With RPBE ΔSCF on r²SCAN+rVV10 geometries, we obtain for a C atom (in C2H6FSi; bonded to 3 H and Si; one of 2 alike) of reacted SiMe3F (split into C2H6FSi (on Ru) and CH3 (on Ru)) on uncovered (0001) face of ruthenium (surface concentration Γ = 0.99 nm⁻²) (remark: not checked against measurements; other products may be lower) a core-level C 1s binding-energy shift (relative to C bonded to 3 H and Si in gaseous SiMe3F, after adding the adsorbate-free surface's work function) of -1.46 eV.
With r²SCAN ΔSCF on r²SCAN+rVV10 geometries, we obtain for a C atom (in C2H6N; bonded to 3 H and N; one of 2 alike) of reacted SiH(NMe2)3 (split into C4H13N2Si (on O) and C2H6N (on Si)) on dried amorphous SiO2, with strained, exposed Si and 1.4 free OH per nm² (coverage 0.69 per nm²) (remark: not checked against measurements; one small patch, and a learned potential made the glass; the surface is metastable, as it has a lower form; other products may be lower) a chemical shift ΔEb of the C 1s core level relative to C with 3 H and one N as bonded neighbours in an isolated HSi(NMe2)3 molecule of 0.43 eV, an initial-state contribution to ΔEB(C 1s), referenced to the C site with one N and 3 H neighbors in HSi[N(CH3)2]3(g) of 1.06 eV and a final-state (screening) part of the C 1s shift (relative to C bonded to 3 H and N in gaseous SiH(NMe2)3) of -0.63 eV.
Calculations on a C atom (in C4H10AlO; bonded to 3 H and Al) of reacted AlMe2(OiPr) (split into C4H10AlO (on Mo) and CH3 (on Mo)) on uncovered (110) face of molybdenum (surface concentration Γ = 0.89 nm⁻²) with r²SCAN ΔSCF on r²SCAN+rVV10 geometries (remark: not checked against measurements; other products may be lower; the hole is probably overscreened in this small cell; a charge-transfer final state, so the main line may lie higher) yield a ΔEB(C 1s) relative to C bonded to 3 H and Al in AlMe2(OiPr)(g), after adding the adsorbate-free surface's work function Φ of -1.23 eV and a final-state (screening) part of the C 1s shift (relative to C bonded to 3 H and Al in gaseous AlMe2(OiPr), after adding the adsorbate-free surface's work function) of -2.01 eV.
With PBEsol ΔSCF on r²SCAN+rVV10 geometries, we obtain for a C atom (in C8H8O2Ru; bonded to H, 2 C and Ru; C-C 1.42 to 1.43 Å, C-Ru 2.16 Å; one of 2 alike) of the adsorbed product of the step Ru(chd)(CO)3 → Ru(chd)(CO)2* + CO (chd = 1,3-cyclohexadiene) on Si3N4(0001) (β phase, NH2: 6.0 nm⁻², NH: 6.0 nm⁻²) (surface concentration Γ = 0.67 nm⁻²) (remark: not checked against measurements; the product may have lower forms) a core-level C 1s binding-energy shift (relative to C bonded to H, 2 C and Ru in gaseous Ru(chd)(CO)3, 1.43, 1.51 and 2.22 Å from its heavy neighbours) of -1.31 eV.
With HSE06 ΔSCF on r²SCAN+rVV10 geometries, we obtain for a C atom (bonded to H, N and C; one of 2 alike) of intact adsorbed pyridine on amorphous Al2O3 surface with OH at an areal density of 7.2 nm⁻² (surface concentration Γ = 0.90 nm⁻²) (remark: not checked against measurements; one small patch, and a learned potential made the glass; the surface is metastable, as it has a lower form; less sure, as electrons probably drifted into a level that the hole pulls down) a core-level C 1s binding-energy shift (relative to C bonded to H, N and C in gaseous pyridine) of 0.30 eV.
Calculations on a C atom (in C2H5O; bonded to 3 H and C) of reacted MeCHO (turned into C2H5O (with H from the slab, on Si)) on Si(100)-(2×1), with one H on each dimer atom (coverage 0.85 per nm²) with PBEsol ΔSCF on r²SCAN+rVV10 geometries (remark: not checked against measurements; other products may be lower) yield a core-level C 1s binding-energy shift (relative to C bonded to 3 H and C in gaseous MeCHO) of -1.83 eV.
With PBEsol ΔSCF on r²SCAN+rVV10 geometries, we obtain for a C atom (bonded to 2 O and C, and to N of the surface) of intact adsorbed acetic acid on aminated monoclinic HfO2(001) with 3.8 × 10¹⁴ cm⁻² bridging NH2 and 3.8 × 10¹⁴ cm⁻² bridging OH (surface concentration Γ = 0.95 nm⁻²) (remark: not checked against measurements; the surface is metastable, as it has a lower form; at best metastable, as a reacted form is lower; a bond of the surface opens) a C 1s XPS chemical shift referenced to the C atom bonded to C and 2 O in the free AcOH molecule of -1.64 eV.
With r²SCAN ΔSCF on r²SCAN+rVV10 geometries, we obtain for a C atom (bonded to 2 O and C, and to Ru of the surface) of intact adsorbed EtCOOH on pristine RuAl(110) (surface concentration Γ = 1.00 nm⁻²) (remark: not checked against measurements) a ΔEB(C 1s) relative to C bonded to 2 O and C in C2H5COOH(g), after adding the adsorbate-free surface's work function Φ of -3.58 eV, an initial-state part of the C 1s shift (relative to C bonded to 2 O and C in gaseous EtCOOH, after adding the adsorbate-free surface's work function) of 0.51 eV and a final-state (screening) part of the C 1s shift (relative to C bonded to 2 O and C in gaseous EtCOOH, after adding the adsorbate-free surface's work function) of -4.09 eV.
With RPBE ΔSCF on r²SCAN+rVV10 geometries, we obtain for a C atom (bonded to H, 2 C and Zr; one of 5 alike) of intact adsorbed ZrCp(NMe2)3 on adsorbate-free CoSi2(111) cut to expose an intact Si-Co-Si sandwich layer (surface concentration Γ = 0.91 nm⁻²) (remark: not checked against measurements; the hole is probably overscreened in this small cell; a charge-transfer final state, so the main line may lie higher) a core-level C 1s binding-energy shift (relative to C bonded to H, 2 C and Zr in gaseous ZrCp(NMe2)3, after adding the adsorbate-free surface's work function) of 0.34 eV.